Task: estimate the r2SCAN meta-GGA result for Be7NbO9F in P2.
Answer: volumetric mass density 3.48 g/cc, formation energy with respect to competing phases 31 meV per atom and cohesive energy 6.28 eV per atom

Q: What does r2SCAN meta-GGA give for Hf2SrBaO6 in Cmcm?
A: The volumetric mass density is 7.95 g/cc, the formation energy with respect to competing phases is 14 meV per atom and the cohesive energy is 7.00 eV per atom.

Q: What does r2SCAN+rVV10 give for Li2Sn2Te3 in R-3m?
A: The volumetric mass density is 5.33 g/cc and the cohesive energy is 3.15 eV per atom.

When BeCr2O4 (Pnma) is measured, the density is 4420 kg/m³.
Task: estimate the r2SCAN+U result for BeCr2O4 in Pnma.
Answer: volumetric mass density 4.63 g/cc and formation energy with respect to competing phases -15 meV per atom

Task: estimate the r2SCAN meta-GGA result for SnInF3 in R3m.
Answer: volumetric mass density 4.04 g/cc, formation energy with respect to competing phases 110 meV per atom and cohesive energy 3.79 eV per atom

Task: estimate the DFT (PBEsol) result for Nb2SeS3 in P-3m1.
Answer: volumetric mass density 5.20 g/cc and N(EF) 0.50 per eV per atom

Q: What does r2SCAN+rVV10 give for IrCaSi3 in I4mm?
A: The volumetric mass density is 6.12 g/cc, the formation energy with respect to competing phases is -9 meV per atom, the cohesive energy is 5.52 eV per atom and the N(EF) is 0.37 per eV per atom.

Task: estimate the r2SCAN+rVV10 result for Ga3Te4Cl in P2_1/m.
Answer: volumetric mass density 5.03 g/cc, formation energy with respect to competing phases 21 meV per atom and cohesive energy 3.10 eV per atom

Experiment gives AlHf (Cmcm) a density of 9.042 g/cm³ (X-ray).
Q: What does BEEF-vdW give for CrB-type AlHf?
A: The volumetric mass density is 8.99 g/cc and the N(EF) is 0.57 per eV per atom.

Q: What does r2SCAN+rVV10 give for Sn4O(PO4)2 in P21?
A: The volumetric mass density is 4.88 g/cc, the formation energy with respect to competing phases is 31 meV per atom and the cohesive energy is 5.03 eV per atom.

Task: estimate the r2SCAN+rVV10 result for RbHIBr in Ima2.
Answer: volumetric mass density 3.69 g/cc, formation energy with respect to competing phases 10 meV per atom and cohesive energy 2.54 eV per atom

Q: What does rev-vdW-DF2 give for ZrTeSe in P3m1?
A: The volumetric mass density is 5.97 g/cc, the formation energy with respect to competing phases is 2 meV per atom and the N(EF) is 0.23 per eV per atom.

In the lab, BiCl3 (phase not stated) shows a density of 4.75 g/cm³ (298 K).
Task: estimate the r2SCAN+D4 result for bismuth chloride in Pnma.
Answer: volumetric mass density 4.92 g/cc and formation energy with respect to competing phases -259 meV per atom

Task: estimate the r2SCAN+rVV10 result for Bi2IBr in C2/m.
Answer: volumetric mass density 7.10 g/cc, formation energy with respect to competing phases 8 meV per atom and cohesive energy 2.44 eV per atom

Q: What does r2SCAN+rVV10 give for WNbRbO6 in Imma?
A: The volumetric mass density is 5.51 g/cc and the cohesive energy is 6.31 eV per atom.

Q: What does r2SCAN+rVV10 give for SrBaNH in R-3m?
A: The volumetric mass density is 4.66 g/cc and the cohesive energy is 3.58 eV per atom.

As measured, GeSe (Pnma) has a density of 5.529 g/cm³ (orthorhombic).
Q: What does r2SCAN+D4 give for alpha-GeSe in Pnma?
A: The volumetric mass density is 5.22 g/cc and the formation energy with respect to competing phases is 18 meV per atom.

Q: What does r2SCAN meta-GGA give for PtBa7Na in I4mm?
A: The volumetric mass density is 3.78 g/cc and the cohesive energy is 2.57 eV per atom.

Q: What does r2SCAN meta-GGA give for Ir2NaB2 in Fddd?
A: The volumetric mass density is 9.99 g/cc, the formation energy with respect to competing phases is -24 meV per atom, the cohesive energy is 5.94 eV per atom and the N(EF) is 0.22 per eV per atom.

Experiment gives La5B2N6 (monoclinic) a density of 6.55 g/cm³ (X-ray density).
Task: estimate the r2SCAN+rVV10 result for La5B2N6 in C2/m.
Answer: volumetric mass density 6.62 g/cc, formation energy with respect to competing phases -9 meV per atom, cohesive energy 6.41 eV per atom and N(EF) 0.09 per eV per atom

Q: What does r2SCAN+rVV10 give for Ca4IrN3 in C2/m?
A: The volumetric mass density is 4.58 g/cc, the cohesive energy is 4.74 eV per atom and the N(EF) is 0.097 per eV per atom.

Q: What does r2SCAN meta-GGA give for RbLiSiO3 in Cc?
A: The volumetric mass density is 3.39 g/cc, the formation energy with respect to competing phases is 24 meV per atom and the cohesive energy is 5.18 eV per atom.

Q: What does r2SCAN+U give for GaLaF6 in R-3 (spin-unpolarized)?
A: The volumetric mass density is 5.70 g/cc.

Task: estimate the r2SCAN meta-GGA result for Pt3Th2Te in P4mm.
Answer: volumetric mass density 12.70 g/cc, cohesive energy 6.40 eV per atom and N(EF) 0.466 per eV per atom